Computed values

formula, space group, system, functional, remark, result
trigonal Zn₅Cd₂MgO₈, P3m1, -, PBEsol, -, unit-cell parameter a 3.300 Å; c 21.65 Å
rhombohedral ordered Cs₀.₅Rb₀.₅H, R3̄m, "neutral rubidium-on-cesium antisite defect, pure-element reservoirs, 28-atom supercell", WC, doubtful: it includes the strain energy of another functional's geometry, energy of formation 0.08 eV